First-principles data

fully H-covered 4H-SiC(0001) with one adatom on each top Si site, bis(ethylbenzene)molybdenum adsorbed, A = 0.98 nm² per cell
functional: r2SCAN+rVV10
remark: crowded by its periodic images; on the hexagonally stacked one of this polytype's two terraces
shortest H_mol···H_surf contact: 2.29 angstrom
net charge of the adsorbed molecule by Bader charge analysis: 0.04 e

clean (100) surface of TiN, Co(CO)3(NO) adsorbed on a full inhibitor layer of butanethiol (bound by BuSH → C4H9S* + ½ H2; 5.6 per nm²), less one molecule per cell,, A = 1.78 nm² per cell
functional: r2SCAN+rVV10
remark: not checked against measurements; its electronic state is in doubt; the reference layer relaxed to a lower form
molecular ΔE_ads (negative for binding): -0.39 eV